Calculated properties

Na-Ac-Hg compound NaAcHg2 (space group Fm-3m), no spin by r2SCAN => calculated density 9.37 g/cm³, crystal binding energy relative to isolated atoms 1.83 eV atom⁻¹, Fermi-level density of states 0.533 per eV per atom
cubic F6K2Mn by r2SCAN+U => calculated density 3.07 g/cm³, ΔE vs. competing phases 5 meV atom⁻¹; vs experiment: density = 2.891 g/cm³ (cubic, K2PtCl6 type, X-ray diffraction)
Mn-Ga-Al compound Mn5Ga4Al (space group P4/mmm) by r2SCAN => calculated density 6.85 g/cm³, ΔE vs. competing phases 1 meV atom⁻¹, crystal binding energy relative to isolated atoms 3.36 eV atom⁻¹, Fermi-level density of states 0.34 per eV per atom
LaAg3F12 (lanthanum silver fluoride) (space group Im-3) by r2SCAN => calculated density 5.56 g/cm³, ΔE vs. competing phases -10 meV atom⁻¹
NaTl2MoF6 (sodium thallium molybdenum fluoride) (space group Fm-3m) by r2SCAN+U => calculated density 6.67 g/cm³, ΔE vs. competing phases -43 meV atom⁻¹; vs experiment: density = 6.45 g/cm³ (elpasolite, powder)
TlLaSe2 (thallium lanthanum selenide) (space group R-3m) by PBE => calculated density 6.35 g/cm³, ΔE vs. competing phases -37 meV atom⁻¹, crystal binding energy relative to isolated atoms 4.32 eV atom⁻¹
CuF3FeO (space group C2) by r2SCAN+U => calculated density 4.74 g/cm³
Ta-Os-Rh-Ir compound Ta9Os5Rh2Ir4 (space group I-4) by PBE => calculated density 18.43 g/cm³, ΔE vs. competing phases 58 meV atom⁻¹, crystal binding energy relative to isolated atoms 8.20 eV atom⁻¹, Fermi-level density of states 0.93 per eV per atom
O2Ti-II, no spin by r2SCAN+U => calculated density 4.31 g/cm³; vs experiment: O2Ti (columbite O2Ti-II, Pbcn): density = 4.33 g/cm³
Fe2I4Se (space group C2) by PBE => calculated density 3.73 g/cm³, ΔE vs. competing phases 39 meV atom⁻¹, crystal binding energy relative to isolated atoms 2.70 eV atom⁻¹
CaZrF6 (calcium zirconium fluoride) (space group P21/m) by r2SCAN => calculated density 4.24 g/cm³, ΔE vs. competing phases -5 meV atom⁻¹, crystal binding energy relative to isolated atoms 5.78 eV atom⁻¹
Os2ZrSi (osmium zirconium silicide) (space group Fm-3m) by r2SCAN+rVV10 => calculated density 13.88 g/cm³, crystal binding energy relative to isolated atoms 7.44 eV atom⁻¹